DFT results

- amorphous InGaZnO4 of low density (5.24 g/cm³), metal with a share of the trapped electrons at an O vacancy (charge 0): LAK ΔSCF on r²SCAN geometries (remark: not checked against measurements; a learned potential made the glass; some sites include a lasting rearrangement of the glass) In 3d XPS binding-energy shift from the element's average in the defect-free film (mean over 19 In-occupied sites) -0.10 eV, In 3d binding energy minus its mean value in the defect-free film (minimum over 19 In sites) -0.72 eV, In 3d binding energy minus its mean over In atoms in the defect-free film, highest of 19 sites where the atom in question is In 0.70 eV, In 3d ΔBE spread (1σ over the 19 selected sites that are In) 0.38 eV, ΔE_B(In 3d) relative to the In average in the defect-free film (mean of the 9 sites coordinated to 3 O) -0.07 eV, ΔE_B(In 3d) relative to the In average in the defect-free film (mean of the 9 sites coordinated to 4 O) -0.22 eV
- α-cristobalite SiO2(101) with single silanols (one OH per surface Si) at 4.9 per nm², reaction O-AlEt2* → O-Al(CH2CH2)* + C2H6 (hydrogen transfer between ligands; following O-H* + AlEt3 → O-AlEt2* + C2H6; the grafted Al is bonded to one O and one OH of the surface), 1.63 nm² supercell: r²SCAN+rVV10 Bader charge of reacting Al (TS) 2.52 e, Bader charge of reacting H (TS) 0.09 e
- detachment of the hexafluoroacetylacetonato ligand from Ru(hfac)(CO)2 to form Ru(CO)2 on Ru(0001) (reactant and both products adsorbed), hfac: hexafluoroacetylacetonate: harmonic transition-state theory on optB88-vdW//rev-vdW-DF2 (remark: the same calculation in rev-vdW-DF2 missed its lab check on barriers; the saddle has no imaginary mode on a rigid slab; the barrier may be too low, as DFT didn't follow the whole path) decadic logarithm of the forward rate coefficient in s⁻¹ at 200 °C 5.9, decadic logarithm of the forward rate coefficient in s⁻¹ at 300 °C 7.1, decadic logarithm of the forward rate coefficient in s⁻¹ at 400 °C 8.0, log10 of the reverse reaction rate per site in s⁻¹ at unit coverages and 300 °C 8.7
- AlCl3 adsorption on NH2- and H-covered Si(100)-2×1, one NH2 and one H per dimer, all NH2 on the same side of the row, molecular adsorption, coverage 0.85 nm⁻²: CCSD(T)-corrected RPA+rSE//r²SCAN+rVV10 (remark: not checked against measurements; counts from the monomer, though the vapour can be largely dimers) adsorption energy (negative if bound) -2.09 eV